DFT results

aqueous conversion of [TiO(C5H7O2)2(H2O)] (distorted octahedral, singlet, ligand bound by 4 carbonyl O) to [TiO(C5H7O2)2] (square pyramidal, singlet, ligand bound by 4 carbonyl O), balanced by liquid water; ligand, in any protonation state: acetylacetonate by PBE0-D3(BJ)/SMD//B3LYP-D4 with no outer waters (remark: not checked against measurements) => standard Gibbs free energy change at 25 °C -7.9 kJ mol⁻¹
β-Si3N4(0001) with 6.0 OH and 6.0 NH per nm², etch step (*N)2(*NH)Si(OH) + HF(g) + H2O(g) → (*N)2(*NH)SiF + H2O(g) + H2O(g) (HF replacing OH, with H2O as the proton's relay), 1.50 nm² cell by RPBE//r2SCAN+rVV10 (remark: not checked against measurements; the surface is metastable, as it has a lower form) => total adsorption energy of the two co-adsorbed reactants (negative for exothermic adsorption) -0.58 eV, ΔE (separated reactants → separated products) -0.41 eV
Si(100)-(2×1) with the dangling bond of every dimer atom saturated by one F, C atom (bonded to 3 H and C; one of 2 alike) of intact adsorbed AlMe2(OiPr), adsorbate coverage of 0.85 per nm² by HSE06 ΔSCF on r2SCAN+rVV10 geometries (remark: its lab check passed, but had no case like this; at best metastable, as a reacted form is lower) => C 1s binding energy (referenced to the vacuum level of the adsorbate-free surface, calibrated to one measured line) 290.88 eV
hydroxylated α-Al2O3(0001) surface with 15.3 bridging OH groups per nm², band of the antisymmetric C-H stretch of CH3 bonded to O (4 modes per cell) at the reacting site after the step O-H* + SiPh(OMe)3 → O-SiPh(OMe)2* + MeOH, cell covering 1.4 square nanometres by DFT (PBEsol) (remark: such values missed their lab check in r2SCAN+rVV10; the product may have lower forms) => ω_harm (intensity-weighted mean) 3000 cm⁻¹
amorphous Ga-Zn mixed oxide with a molar Ga-to-Zn ratio of 2:1, O atom (bonded to 1 Ga and 2 Zn; 3.09 Å from the defect) at interstitial H (charge -1; as a hydroxyl; nearest metals Ga at 2.4 Å, Ga at 2.4 Å, Ga at 2.6 Å, Ga at 2.9 Å and Ga at 3.0 Å) by r2SCAN meta-GGA (remark: such values missed their lab check; a learned potential made the glass; metals trap two of the electrons; includes a lasting rearrangement of the glass) => nuclear quadrupole coupling constant C_Q of ¹⁷O 5.16 MHz, EFG asymmetry parameter η 0.78
one He atom on free-standing graphene with a four-atom hole (one C and its three neighbours) by HSE06-D3(BJ) on r2SCAN+rVV10 geometries (remark: r2SCAN+rVV10 missed its lab check on the few such cases measured) => E(physisorbed system) − E(clean surface) − E(free adsorbate) -0.016 eV
reaction Rh(acac)(CO)2(g) + 2 O3(g) → Rh(s) + 3 CO2(g) + 4 CO(g) + 7/2 H2(g), acac: acetylacetonate by rev-vdW-DF2 (remark: this method missed its lab check, putting depositions too far uphill) => electronic contribution to the reaction energy -9.95 eV, Gibbs free energy change at 200 °C for gaseous reactants and products each at 1 bar -15.59 eV, Gibbs free energy change at 300 °C for gaseous reactants and products each at 1 bar -16.60 eV, Gibbs free energy change at 400 °C for gaseous reactants and products each at 1 bar -17.60 eV
decomposition of adsorbed SiH3CH3 to adsorbed CH3 and SiH3 over Ni/Si-terminated NiSi(111) with 2.6 preadsorbed silicon atoms per square nanometer, 1.16 nm² of surface per periodic cell by harmonic transition-state theory on r2SCAN+rVV10//rev-vdW-DF2 (remark: the same calculation in rev-vdW-DF2 missed its lab check on clean surfaces' barriers) => log10 of the forward rate coefficient in s⁻¹ at 200 °C -4.5, log10 of the forward rate coefficient in s⁻¹ at 300 °C -2.0, log10 of the forward rate coefficient in s⁻¹ at 400 °C -0.2, log10 of the reverse rate coefficient in s⁻¹ per surface site at 300 °C, for unit coverages of the reacting species -9.6, log10 of the reaction probability per gas-surface collision at 300 °C -14.1